crystal & space group & system & method & theoretical band-gap energy [eV] \\
\hline
Pd2BaCSe & P4mm & ε_biax = +2% in the (100) plane & SCAN & 0.00 \\
MoSSe & - & ultrathin sheet & rSCAN & 1.77 \\
InBN2 & P3m1 & - & GW (G0W0@PBE) & 1.63 \\
SnPtS2Se2 & Pm & at 8 GPa & HSE06 hybrid DFT & 0.32 \\